Q: What does LDA give for Ag substituting for Au in SrAuP (P-6m2) (25% Ag)?
A: The density of states within about 0.4 eV of the Fermi level is 0.224 states/eV per atom.

Task: estimate the r²SCAN result for the Ti_i^× defect in Ti10Ga3As3 (P-62m) (48-atom supercell).
Answer: density of states within about 0.4 eV of the Fermi level 0.705 states/eV per atom

Task: estimate the r²SCAN result for a neutral Co-on-Ru antisite in RuCo2Cu (P4/mmm) (32-atom cell).
Answer: density of states within about 0.4 eV of the Fermi level 0.585 states/eV per atom, spin polarisation near the Fermi level -33.23 %, net spin moment of the cell 45.8 μB and largest spin moment on one atom 2.063 μB

Task: estimate the r²SCAN result for the Co_Al defect (site 3 of 3) in FeAl6 (Cmcm) (1 out of 24).
Answer: density of states within about 0.4 eV of the Fermi level 0.340 states/eV per atom

Q: What does r²SCAN+SOC give for a neutral W vacancy (site 1 of 2) in Nb5W3 (P4/mmm) (32-atom cell)?
A: The density of states within about 0.4 eV of the Fermi level is 0.867 states/eV per atom.

Task: estimate the LDA result for the Mg_In defect (next to 5 Te) in In4SSe2Te3 (Cm) (1 out of 12).
Answer: density of states within about 0.4 eV of the Fermi level 0.280 states/eV per atom

Q: What does r²SCAN+SOC give for the W_Al defect (6-fold site) in δ-Pd2Al3 (x_W = 5.56%)?
A: The density of states within about 0.4 eV of the Fermi level is 0.342 states/eV per atom.

Q: What does HSE06 give for the Si_Sn defect in In7Sn2 (P-31m) (1 out of 6)?
A: The density of states within about 0.4 eV of the Fermi level is 0.423 states/eV per atom.

Task: estimate the r²SCAN result for the Si_Al defect in LaAg3Al2 (P6/mmm) (1 out of 12).
Answer: density of states within about 0.4 eV of the Fermi level 0.530 states/eV per atom

Task: estimate the vdW-DF3-opt2 result for Si2GeSn (Pmm2).
Answer: density of states within about 0.4 eV of the Fermi level 0.129 states/eV per atom

Task: estimate the WC result for KHg4As3 (P4/mmm).
Answer: density of states within about 0.4 eV of the Fermi level 0.321 states/eV per atom

Q: What does r²SCAN-L give for Hg substituting for In in Pd3In (Pmmn) (1 in 8)?
A: The density of states within about 0.4 eV of the Fermi level is 0.523 states/eV per atom.

Task: estimate the vdW-DF-cx result for a neutral Ag vacancy in IrAg2Zn5 (C2/m) (32-atom cell).
Answer: density of states within about 0.4 eV of the Fermi level 0.303 states/eV per atom

Task: estimate the r²SCAN result for the F_i^× defect in InGa5N5Sb (P3m1) (36-atom supercell).
Answer: density of states within about 0.4 eV of the Fermi level 0.089 states/eV per atom

Task: estimate the HSE03 result for Ti9Ta2Pd16 (Cm) (small pair separation).
Answer: density of states within about 0.4 eV of the Fermi level 0.584 states/eV per atom

Task: estimate the r²SCAN result for D024 ZrPt3.
Answer: density of states within about 0.4 eV of the Fermi level 0.192 states/eV per atom

Q: What does rMS-RPBEl give for AuSn3Sb2 (I4/mmm)?
A: The density of states within about 0.4 eV of the Fermi level is 0.458 states/eV per atom.

Task: estimate the LDA result for Co2Pt3Ni (P4/mmm).
Answer: density of states within about 0.4 eV of the Fermi level 1.341 states/eV per atom, spin polarisation near the Fermi level -35.27 % and largest spin moment on one atom 1.798 μB

Task: estimate the AM05 result for ruthenium dinitride (Pnnm).
Answer: density of states within about 0.4 eV of the Fermi level 0.501 states/eV per atom

Q: What does r²SCAN+D3(BJ)+SOC give for a neutral C interstitial in Ba8SrPt4 (P-1) (26-atom cell)?
A: The density of states within about 0.4 eV of the Fermi level is 0.638 states/eV per atom.

Q: What does r²SCAN give for Sr3PtIn3Sn2 (P-62m)?
A: The density of states within about 0.4 eV of the Fermi level is 0.414 states/eV per atom.

Task: estimate the r²SCAN+rVV10 result for Hf2Ta2Se2TeS5 (Cm).
Answer: density of states within about 0.4 eV of the Fermi level 0.373 states/eV per atom and energy of mixing from HfTaSeTe3 and HfTaSeS3 in the Pm structure 15.57 meV/atom

Task: estimate the HISS result for ZrWMo2S8 (P3m1).
Answer: density of states within about 0.4 eV of the Fermi level 0.086 states/eV per atom

Q: What does optB86b-vdW give for a neutral Rb interstitial in CsRbHgF6 (P3m1) (27-atom cell) (remark: doubtful: the average over energy may be far from the value at the Fermi level itself, and can even change the other way)?
A: The density of states within about 0.4 eV of the Fermi level is 0.565 states/eV per atom.

Task: estimate the PBEsol result for Be substituting for Ge in Hf2Ge (I4/mcm) (12.5% Be).
Answer: density of states within about 0.4 eV of the Fermi level 0.607 states/eV per atom

Q: What does r²SCAN give for the Sn_In defect (site 1 of 2) in YZnIn6 (P4/mmm) (1 out of 24)?
A: The density of states within about 0.4 eV of the Fermi level is 0.456 states/eV per atom.

Q: What does r²SCAN give for the Si_Ge defect in HfCoGe (P4/nmm) (1 out of 8)?
A: The density of states within about 0.4 eV of the Fermi level is 0.606 states/eV per atom.

Q: What does TM give for NbCrGaC (P63mc)?
A: The density of states within about 0.4 eV of the Fermi level is 0.664 states/eV per atom.

Q: What does vdW-DF3-opt1 give for Ni substituting for Nb in L12 NbRu3 (Pm-3m) (1 in 8)?
A: The density of states within about 0.4 eV of the Fermi level is 1.114 states/eV per atom.

Task: estimate the HSE06 result for the Sc_In^× defect in MgSc2In (Cmcm) (32-atom supercell).
Answer: density of states within about 0.4 eV of the Fermi level 0.645 states/eV per atom

Q: What does PBEsol give for the Fe_Co^× defect in CuFeCo4Se8 (I-4m2) (28-atom supercell) (remark: not the ground state; doubtful)?
A: The density of states within about 0.4 eV of the Fermi level is 0.617 states/eV per atom, the spin polarisation near the Fermi level is -9.22 %, the net spin moment of the cell is 3.537 μB and the largest spin moment on one atom is 1.873 μB.

Task: estimate the rVV10 result for Br substituting for S (next to 3 Pt) in Sn2Pt3S2Se8 (P3m1) (1 in 6).
Answer: density of states within about 0.4 eV of the Fermi level 0.283 states/eV per atom